{"compound": "HfN", "space_group": "Fm-3m, no. 225", "system": "Ta randomly substituted for Hf, 2.9 per 100 lattice sites, or 6% of the Hf sites, atoms at rest, averaged over directions", "method": "LDA + Kubo-Greenwood on PBEsol geometries", "remark": "not checked against measurements; the extrapolation to zero broadening is over 20% unsure", "ρ0 [μΩ-cm]": 6.5, "residual resistivity per unit defect concentration [μΩ cm per % of sites]": 2.3}
{"compound": "IrSi", "space_group": "Pnma, no. 62", "system": "randomly located silicon vacancy defects (V_Si), 6.0 per 100 lattice sites, or 12% of the Si sites, atoms at rest, averaged over directions", "method": "r2SCAN + Kubo-Greenwood on PBEsol geometries", "remark": "not checked against measurements; part may come from the host's own distortion; a cell changed shape, which a film might not allow", "ρ0 [μΩ-cm]": 217, "residual resistivity per unit defect concentration [μΩ cm per % of sites]": 36}
{"compound": "TiC", "space_group": "Fm-3m, no. 225", "system": "O randomly substituted for C, 5.8 per 100 lattice sites, or 12% of the C sites, atoms at rest, averaged over directions", "method": "LDA + Kubo-Greenwood on PBEsol geometries", "remark": "not checked against measurements; the extrapolation to zero broadening is over 20% unsure; may be somewhat high, as the method gives the perfect crystal a resistivity too", "ρ0 [μΩ-cm]": 53.7, "residual resistivity per unit defect concentration [μΩ cm per % of sites]": 9.3}
{"compound": "amorphous Ru80C20", "system": "melt-quenched, atoms at rest", "method": "LDA + Kubo-Greenwood on PBEsol geometries", "remark": "the same calculation in r2SCAN missed its lab check on glasses; not fully relaxed; a learned potential made the glass", "zero-temperature resistivity [μΩ-cm]": 96.4}